With hybrid DFT (HSE06), we obtain for tetragonal GaAl4N2P3 (space group I-4m2, No. 119) (uniaxially strained by +1% along [001]) an a-axis lattice constant of 3.567 angstrom, a lattice parameter c of 24.79 angstrom, a theoretical density of 3.145 g/cm3, an average nearest-neighbor distance ⟨dNN⟩ of 2.122 angstrom, a shortest bond length from N to its first coordination sphere of 2.003 angstrom and a maximum distance from N to its first-shell neighbors of 2.008 angstrom.

With DFT (PBEsol), we obtain for orthorhombic Hf3Ti5Zn2 (space group Amm2, No. 38) an atomic volume of 17.5 Å³/atom.

Calculations on Ge2S3H2 (space group R-3) with r²SCAN+D3(BJ) yield a CBM effective mass of 0.75 m₀.

Calculations on orthorhombic InAlBP3 (space group Imm2, No. 44) with MACE-MPA-0 (machine-learned potential) (remark: without LO-TO splitting) yield an ω_max(Γ) of 463 cm⁻¹.

With MACE-MPA-0 (machine-learned potential), we obtain for cubic TaCo2Al (space group Fm-3m, No. 225) (+2% (110) biaxial strain) an atomic volume of 13.2 Å³/atom.

With DFT (LDA), we obtain for Cr2TiNbN4 (space group P2/m) (spins parallel) a calculated band-gap energy of 0.00 eV.

Calculations on tetragonal WNi4Al3 (space group I4/mmm, No. 139) (uniaxially strained by -1% along [001]) with PBEsol+DMFT yield a calculated band-gap energy of 0.00 eV.

With DFT (r2SCAN), we obtain for trigonal Li2SiF6 (lithium hexafluorosilicate) (space group P321, No. 150) (remark: doubtful) an orientationally averaged effective hole mass (harmonic average) of 4.671 m₀.

Calculations on triclinic Ni2BrCl3 (space group P-1, No. 2) (P-1 configuration, 43% heteroatomic pairs) with rVV10 (remark: doubtful: it relaxed to a cell whose proportions differ from the given one's by over 8%) yield a formation energy from the elements of -0.63 eV atom⁻¹.

With GFN1-xTB (tight binding), we obtain for trigonal SiGe (space group P3m1, No. 156) an atomic volume of 23.1 Å³/atom.

Calculations on orthorhombic Sr3MnFeO7 (space group Cmcm, No. 63) with DFT (PBEsol) (remark: not the ground state) yield a magnetization M of 0.55 Bohr magnetons per atom.

Calculations on cubic CuAlF4 (space group P-43m, No. 215) (at 2 GPa) with SevenNet-l3i5 (machine-learned potential) yield an atomic volume of 13.8 Å³/atom.